Simulation summary

[r2SCAN+U] Ca3YbVO5 in Cm, temperature: 300 (remark: without scattering by spins): maximum directional κ_L at 300 K from the r2SCAN+U phonon Boltzmann transport equation = 10.24 W/(m K), average lattice thermal conductivity of the isotopically pure crystal at 300 K (BTE, r2SCAN+U) = 9.92 W/(m K), r2SCAN+U phonon thermal conductivity in the a direction at 300 K from Boltzmann transport theory = 9.44 W/(m K), κ_lat,b (300 K, BTE, r²SCAN+U) = 10.24 W/(m K), κ_ph ∥ c (300 K, BTE, r2SCAN with Hubbard U) = 9.83 W/(m K)
[r2SCAN+U] Y2NiGeO6 in P21/c, temperature: 300 (remark: without scattering by spins): maximum directional κ_L at 300 K from the r2SCAN+U phonon Boltzmann transport equation = 7.55 W/(m K), average lattice thermal conductivity of the isotopically pure crystal at 300 K (BTE, r2SCAN+U) = 7.26 W/(m K), r2SCAN+U phonon thermal conductivity in the a direction at 300 K from Boltzmann transport theory = 7.25 W/(m K), κ_lat,b (300 K, BTE, r²SCAN+U) = 6.92 W/(m K), κ_ph ∥ c (300 K, BTE, r2SCAN with Hubbard U) = 7.49 W/(m K)